| Compound | Symmetry | Theory | Remark | ΔH_mix relative to ScGa (Cmcm) and ScAl (Cmcm) [meV per atom] |
|---|---|---|---|---|
| ordered ScAl0.25Ga0.75 | Cm | r2SCAN meta-GGA | doubtful: the cell and its end members may not have kept one structure | 20.66 |